ordered Ga0.5In0.5Sb (P3m1) (biaxial ε∥ = +2%, (0001) plane) was studied in PET-OMat-S (machine-learned potential), where its E(ε) − E(0) equals 7.221 meV per atom and its mean in-plane stress σ∥ (positive = tensile) equals 1.633 GPa. alpha-quartz GeO2 (+0.75% axial strain in the [11-20] direction) was studied in MACE-MPA-0 (machine-learned potential), where its E(ε) − E(0) equals 0.127 meV per atom and its longitudinal stress in uniaxial tension (+) or compression (−) equals 0.375 GPa. Within PBEsol, Sc2AlN3 (C2/m) (-4.5% axial strain in the [100] direction) is found to have an E(ε) − E(0) of 29.45 meV per atom and a longitudinal stress in uniaxial tension (+) or compression (−) of -20.16 GPa. orthorhombic Ag3Sn (biaxial ε∥ = +0.8%, (001) plane) was studied in PET-OMAD-S (machine-learned potential), where its E(ε) − E(0) equals 0.590 meV per atom and its mean in-plane stress σ∥ (positive = tensile) equals 0.582 GPa. Within PBEsol, CdZn2S2Te (P3m1) (biaxial ε∥ = +0.5%, (11-20) plane) is found to have an E(ε) − E(0) of 0.228 meV per atom and a mean in-plane stress σ∥ (positive = tensile) of 0.457 GPa. Within PET-OMat-S (machine-learned potential), akimotoite (MgSiO3) (R-3) (-2% axial strain in the [0001] direction) is found to have an E(ε) − E(0) of 3.666 meV per atom and a longitudinal stress in uniaxial tension (+) or compression (−) of -6.513 GPa. Within PET-OMat-S (machine-learned potential), La2AlInGeSi (Imm2) (-1.5% axial strain in the [100] direction) is found to have an E(ε) − E(0) of 1.161 meV per atom and a longitudinal stress in uniaxial tension (+) or compression (−) of -1.013 GPa. ordered Sn0.1Ge0.2Si0.7 (R3m) (under biaxial strain of +2.25% in the (0001) plane, other dimensions fixed) was studied in PET-MAD-S 1.6 (machine-learned potential), where its E(ε) − E(0) equals 12.34 meV per atom and its mean in-plane stress σ∥ (positive = tensile) equals 3.826 GPa. bromellite (BeO) (+2.25% shear, axes [0001] and [11-20]) was studied in PET-OMat-S (machine-learned potential), where its E(ε) − E(0) equals 1.400 meV per atom and its shearing stress (τ) equals 2.841 GPa. Within EAM (force field), PtNiCu2 (R3m) (biaxial ε∥ = +1%, (10-10) plane) is found to have an E(ε) − E(0) of 1.476 meV per atom and a mean in-plane stress σ∥ (positive = tensile) of 1.902 GPa. Within MACE-MPA-0 (machine-learned potential), Hg2SeTe (P-4m2) (-4.5% uniaxial strain along [001]) is found to have an E(ε) − E(0) of 3.965 meV per atom and a longitudinal stress in uniaxial tension (+) or compression (−) of -0.762 GPa. Li16Nb2N8O (R-3) (biaxial ε∥ = +0.75%, (11-20) plane) was studied in PET-OMat-S (machine-learned potential), where its E(ε) − E(0) equals 0.567 meV per atom and its mean in-plane stress σ∥ (positive = tensile) equals 1.215 GPa. Within PBEsol, KNbO3 (P4mm) (+2% axial strain in the [100] direction) is found to have an E(ε) − E(0) of 4.917 meV per atom and a longitudinal stress in uniaxial tension (+) or compression (−) of 6.503 GPa. Within PET-MAD-S 1.6 (machine-learned potential), ZrSiS (P4/nmm) (+1.6% [100] uniaxial strain, lateral dimensions fixed) is found to have an E(ε) − E(0) of 3.091 meV per atom and a longitudinal stress in uniaxial tension (+) or compression (−) of 3.547 GPa. MgCd2ZnTe4 (Cm) (+3% shear, axes [100] and [010]) was studied in MACE-MPA-0+D3(BJ) (machine-learned potential), where its E(ε) − E(0) equals 0.769 meV per atom and its shearing stress (τ) equals 0.252 GPa. SnSiGe2 (P3m1) (+1.2% uniaxial strain along [11-20]) was studied in r2SCAN, where its E(ε) − E(0) equals 1.302 meV per atom and its longitudinal stress in uniaxial tension (+) or compression (−) equals 1.351 GPa. Within SevenNet-l3i5 (machine-learned potential), ordered Ta0.5Nb0.5P (Imm2) (biaxial ε∥ = +1.5%, (001) plane) is found to have an E(ε) − E(0) of 8.224 meV per atom and a mean in-plane stress σ∥ (positive = tensile) of 5.433 GPa. NiAuSn8 (C222) (+4.5% axial strain in the [001] direction) was studied in PBE (remark: doubtful), where its E(ε) − E(0) equals 12.62 meV per atom. cubic InAs (F-43m) (biaxial ε∥ = -1.5%, (001) plane) was studied in PBEsol, where its E(ε) − E(0) equals 2.949 meV per atom and its mean in-plane stress σ∥ (positive = tensile) equals -1.147 GPa. Within LDA, a nanosheet of ordered Mo0.75W0.25S2 (+3.2% in-plane biaxial strain) is found to have an E(ε) − E(0) of 29.73 meV per atom and an avg. in-plane σ2D (tension > 0) of 5.181 N/m. sphalerite-type CdSe (biaxial ε∥ = -1.5%, (111) plane) was studied in PBE+D4, where its E(ε) − E(0) equals 3.220 meV per atom and its mean in-plane stress σ∥ (positive = tensile) equals -1.225 GPa. Within PBEsol, GeSiO4 (Cmmm) (+3% biaxial strain in the (001) plane, other dimensions held) is found to have an E(ε) − E(0) of 22.22 meV per atom and a mean in-plane stress σ∥ (positive = tensile) of 13.00 GPa. Within non-SCC DFTB (tight binding), SiO2 (P6222) (+1.6% biaxial strain in the (10-10) plane) is found to have an E(ε) − E(0) of 4.475 meV per atom and a mean in-plane stress σ∥ (positive = tensile) of 3.439 GPa. Within PW91, hexagonal WSi2 (P6_222) (biaxial ε∥ = +2.4%, (0001) plane) is found to have an E(ε) − E(0) of 17.43 meV per atom and a mean in-plane stress σ∥ (positive = tensile) of 8.108 GPa.